DFT results

Calculations on MnNbP(010) surface (space group Pnma, No. 62) (5.4 Å film) with LDA (remark: doubtful: it includes the strain energy of another functional's geometry) yield a surface energy of 3.30 J/m2.